TaS (P-6m2)
functional: PBEsol
formation energy: -0.86 eV/atom